Calculated properties

Boltzmann equation in r2SCAN+rVV10 gives Ca₄Bi₂O (I4/mmm) a mean relative phonon linewidth at 300 K (BTE, r2SCAN) of 31.23 %.
Boltzmann equation in r2SCAN predicts that Mg₃BiSb (P3m1) has a mean relative phonon linewidth at 300 K (BTE, r2SCAN) of 9.61 %.
Boltzmann equation in r2SCAN+rVV10 predicts that In2Te2S (R3m) (temperature: 300) has a mean relative phonon linewidth at 300 K (BTE, r2SCAN) of 9.00 %.
Boltzmann equation in r2SCAN+rVV10 predicts that Ag₂HgSnTe₄ (I-4) (temperature: 300) has a mean relative phonon linewidth at 300 K (BTE, r2SCAN) of 5.88 % and a Wigner coherence term as a fraction of the total lattice thermal conductivity at 300 K (r2SCAN, Boltzmann transport) of 14.56 %.
Boltzmann equation in r2SCAN gives Cu₂HgGeTe₂Se₂ (C2) a mean relative phonon linewidth at 300 K (BTE, r2SCAN) of 3.10 % and a Wigner coherence term as a fraction of the total lattice thermal conductivity at 300 K (r2SCAN, Boltzmann transport) of 4.31 %.
Boltzmann equation in r2SCAN gives lithium tetrachlorozincate (Pnma) a mean relative phonon linewidth at 300 K (BTE, r2SCAN) of 16.10 %.
Boltzmann equation in r2SCAN+rVV10 gives CaGd₂Te₄ (C2/m) (temperature: 300) a mean relative phonon linewidth at 300 K (BTE, r2SCAN) of 1.22 % and a Wigner coherence term as a fraction of the total lattice thermal conductivity at 300 K (r2SCAN, Boltzmann transport) of 2.50 %.
Boltzmann equation in r2SCAN gives LiBr·H2O (Cmcm) a mean relative phonon linewidth at 300 K (BTE, r2SCAN) of 30.70 %.
Boltzmann equation in r2SCAN gives LaGaTe₂ (P2₁/m) a mean relative phonon linewidth at 300 K (BTE, r2SCAN) of 11.50 %.
Boltzmann equation in r2SCAN predicts that BiHgO₃ (R3) has a mean relative phonon linewidth at 300 K (BTE, r2SCAN) of 14.50 %.
Boltzmann equation in r2SCAN gives CuHg2InS4 (I-4) (temperature: 300) a mean relative phonon linewidth at 300 K (BTE, r2SCAN) of 3.86 % and a Wigner coherence term as a fraction of the total lattice thermal conductivity at 300 K (r2SCAN, Boltzmann transport) of 10.03 %.
Boltzmann equation in r2SCAN gives Cs₂Zn₃F₈ (C2/m) a mean relative phonon linewidth at 300 K (BTE, r2SCAN) of 9.28 %.
Boltzmann equation in r2SCAN gives SrGa₂As₂O₇ (R32) a mean relative phonon linewidth at 300 K (BTE, r2SCAN) of 26.20 %.
Boltzmann equation in r2SCAN+rVV10 predicts that Tm₂C₂Te (C2/m) (temperature: 300) has a mean relative phonon linewidth at 300 K (BTE, r2SCAN) of 1.43 % and a Wigner coherence term as a fraction of the total lattice thermal conductivity at 300 K (r2SCAN, Boltzmann transport) of 0.85 %.
Boltzmann equation in r2SCAN predicts that sodalite-type tetracalcium trialuminate has a mean relative phonon linewidth at 300 K (BTE, r2SCAN) of 1.45 %.
Boltzmann equation in r2SCAN+rVV10 predicts that SiTe (R3m) (temperature: 300) has a mean relative phonon linewidth at 300 K (BTE, r2SCAN) of 2.09 % and a Wigner coherence term as a fraction of the total lattice thermal conductivity at 300 K (r2SCAN, Boltzmann transport) of 1.64 %.